Calculated properties

DFT (r2SCAN) run on TiTa2VCr5 (Imm2, orthorhombic) finished: ρ_calc = 9.70 g/cm3, ΔE vs. competing phases = 38 meV per atom, cohesive energy (E_coh) = 4.74 eV/atom, DOS at the Fermi level = 0.50 per eV per atom
DFT (r2SCAN) run on RuOs2O6 (Pbcn) finished: ρ_calc = 10.36 g/cm3, ΔE vs. competing phases = 56 meV per atom, cohesive energy (E_coh) = 5.46 eV/atom, DOS at the Fermi level = 0.38 per eV per atom
r²SCAN+U run on NiPd2O5 (P-3) finished: average volume per atom = 10.4 Å³ per atom
r²SCAN+rVV10 run on Fe3VS4 (P63mc, hexagonal) finished: average volume per atom = 14.8 Å³ per atom